Calculated properties

Within HISS, oxygen-vacancy–nitrogen complex near the amorphous SiO2/amorphous InGaZnO4 interface (model no. 2) (depth in a-InGaZnO4 = 1.2 Å, relative to interface 1) (remark: one site in one model; the defect moves or rebonds away from this site; a nearby site is lower; a lower structure may be missing; not checked against measurements) is found to have a passivation reaction energy (negative if exothermic) exchanging atoms with N2 molecules (Fermi level at mid-gap of amorphous InGaZnO4) of 3.09 eV and a passivation reaction energy (negative if exothermic) from NH3, releasing 3/2 H2 (Fermi level at mid-gap of amorphous InGaZnO4) of 4.31 eV.